DFT results

orthorhombic Mg3ZnF8 (Cmmm, orthorhombic)
functional: HSE06@PBE
calculated largest energy gap near the Fermi level: 8.147 eV
calculated HOMO-LUMO gap: 8.147 eV

B2CSe (R3m), sheet, 3 layers
functional: PBE
calculated VBM–CBM gap: 0.2 eV

trigonal BaSr2O3 (P-3m1, trigonal), (10-10) surface, slab thickness = 12.8 Å
functional: HSE06@PBE
calculated VBM–CBM gap: 1.8 eV

orthorhombic copper(II) selenide (Pmmn, orthorhombic), two-dimensional (2D) nanosheet, thickness 1 layer
functional: PBE+D3
remark: doubtful: it includes the strain energy of another functional's geometry
ΔHf: 0.1 eV per atom